Simulation summary

formula & symmetry & system & functional & remark & defect formation energy of dissolved Hf, Mo-rich chemical potentials, bulk Hf reference [eV] & defect formation energy of dissolved Hf, C-rich chemical potentials, bulk Hf reference [eV] \\
\hline
CMo2 & Pbcn & Hf on the Mo site (HfMo), rich limits set by the pure elements or spontaneous vacancies, ignoring other compounds & RPBE on r²SCAN geometries & not checked against measurements & -0.91 & -1.18 \\